First-principles data

| Formula | Symmetry | Theory | Effective mass of electrons [m0] |
|---|---|---|---|
| ordered InGa0.5Al0.5S3 | P-6m2, no. 187 | GGA-PBEsol | 0.09 |